## titanium diboride (TiB2) (P6/mmm), Hf-for-Ti substitution
r²SCAN results
Bader charge of Hf: 1.70 e
magnetic moment of Hf: 0 μB
relaxation volume: 4.5 Å³
shortest Hf-B distance: 2.41 Å
shortest Hf-Ti distance: 3.03 Å

## fluorinated monoclinic HfO2(-111), with 18.3 F per nm², surface Hf atom (bonded to 5 F and 3 O; 2.1 Å below the adsorbate-free surface's top heavy atom; one of 2 alike) beside intact adsorbed TiCl4, coverage 0.76 per nm²
r²SCAN on r²SCAN+rVV10 geometries results
remark: the surface is metastable, as it has a lower form; partly dissociated, with a bond stretched by over 18%; a bond of the surface opens
Bader charge of Hf (ground state): 2.71 e
Bader charge of Hf (with the core hole, counting its charge): 2.91 e
range of the initial-state Hf 4f7/2 shifts over the like atoms (highest less lowest): 0.28 eV